Calculated properties

r2SCAN+rVV10 predicts that iPrOH adsorbed on α-quartz SiO2(0001) with 9.7 geminal silanols per nm² (coverage 0.70 per nm², intact) has a closest H···O hydrogen-bonding contact, surface O-H as donor of 1.54 angstrom, a largest change in oxygen-hydrogen bond length on adsorption of 0.015 angstrom and a largest change in carbon-oxygen bond length on adsorption of 0.014 angstrom.

r2SCAN+rVV10 gives HF adsorbate on a hydroxylated α-Al2O3(0001) surface with a bridging OH coverage of 15.3 per nm² (coverage 0.73 per nm², intact) a shortest donor-H-to-acceptor distance in F-H···O hydrogen bonds from the adsorbate of 1.38 angstrom and a largest change in fluorine-hydrogen bond length on adsorption of 0.099 angstrom.

r2SCAN+rVV10 gives HF on mixed F/NH-terminated β-Si3N4(0001), 6.0 F and 6.0 NH per nm² (coverage 0.67 per nm², intact) a shortest hydrogen bond (F-H···F), adsorbate H to acceptor of 1.66 angstrom and a largest change in fluorine-hydrogen bond length on adsorption of 0.016 angstrom.